When C$_{18}$H$_{16}$N$_{4}$O$_{2}$S (P1) is calculated with HSE06, the calculated E$_{g}$^dir is 4.03 eV and the calculated E$_{gap}$ with SO coupling is 3.98 eV.

When SrNbO3 (Cmcm) is calculated with r²SCAN, the average QTAIM charge of Sr is 1.60 e, the average QTAIM charge of Nb is 2.44 e and the average QTAIM charge of O is -1.35 e.

When RhBa$_{4}$I$_{4}$ (C2/m) is calculated with r²SCAN+rVV10, the ε$_{1}$ at 633 nm is 7.1 and the imaginary part of the dielectric constant at a wavelength of 633 nm is 3.4.

We ran r²SCAN on BaGe$_{6}$ (Cmcm) and found that its V$_{zz}$(Ba) is 3.76 ×10²¹ V/m², its barium electric field gradient (EFG) asymmetry parameter is 0.48, its Ba quadrupolar coupling constant C$_{Q}$ (absolute value) is 21.5 MHz and its highest nuclear quadrupole resonance frequency of barium is 11.1 MHz.